{"compound": "RbBrCl4", "space_group": "C2/m", "method": "r2SCAN+rVV10", "density ρ [g cm⁻³]": 2.80, "energy above the convex hull of competing phases [meV/atom]": 26, "cohesive energy per atom [eV/atom]": 2.15}
{"compound": "Ag4TeS7", "space_group": "R3", "system": "wavelength: 633, thickness: 200", "method": "PBEsol, from the optical spectrum", "free-carrier plasma frequency ωp [eV]": 4.08}
{"compound": "LiBiTe2", "space_group": "P4mm, No. 99", "method": "r2SCAN+D4", "V/N [Å³ per atom]": 30.8}
{"compound": "AgMoO2(AsO4)", "space_group": "P2_12_12_1, No. 19", "method": "DFT-HSE06", "theoretical minimum vertical gap between the valence and conduction bands [eV]": 3.39}
{"compound": "Cs2PtP2", "space_group": "Cmcm", "method": "r2SCAN+rVV10", "lowest optical phonon frequency at Γ [cm-1]": 42, "highest zone-centre vibrational frequency including the LO shift [cm-1]": 507}
{"compound": "Nb2Os", "space_group": "I4/mmm", "method": "DFT-r2SCAN", "formation energy from the elements [eV/atom]": -0.23}
{"compound": "pseudowollastonite-type SrGeO3", "space_group": "C2/c, No. 15", "system": "gap: G0W0", "method": "the Bethe-Salpeter equation (on r2SCAN's bands)", "Eb^BSE (lowest singlet exciton) [eV]": 0.824, "energy offset ΔE of the lowest optically bright exciton from the lowest singlet state [meV]": 220, "energy difference ΔE between the first non-dark singlet state and the lowest singlet state [meV]": 80, "ΔEST [meV]": 204.6}
{"compound": "NbOBr2", "space_group": "P-1, No. 2", "system": "gap: HSE06, wavelength: 473, thickness: 500", "method": "r2SCAN+D4 with independent particles and HSE06's gap", "high-frequency dielectric constant ε∞ in the independent-particle approximation": 5.53}